First-principles data

According to r²SCAN, a (151)-oriented surface of Ge7Y3 [Cmmm] has a surface formation energy of 0.70 J m⁻².
At the r²SCAN level, a (110)-oriented surface of Hf2Ir [Fd-3m] (remark: perhaps lowered by a distortion) shows a surface formation energy of 2.07 J m⁻².
At the r²SCAN level, a (10-10)-oriented surface of As4LaPd6 [P-6m2] shows a surface formation energy of 0.72 J m⁻².
According to r²SCAN, the (001) surface of YZrGe [I4/mmm] has a surface formation energy of 0.89 J m⁻².